First-principles data

| Compound | Method | Remark | Reaction energy (each species adsorbed separately) [eV] |
|---|---|---|---|
| reaction Rh(C2H4)2(Cp)* + O* → Rh(cyclo[CCHCHCHCH])(C2H4)2* + OH* on Rh(100) | r2SCAN+rVV10//rev-vdW-DF2 | this method puts whole depositions too far uphill; an adsorbate's ring lies on the surface, and has nearly left its metal | -0.59 |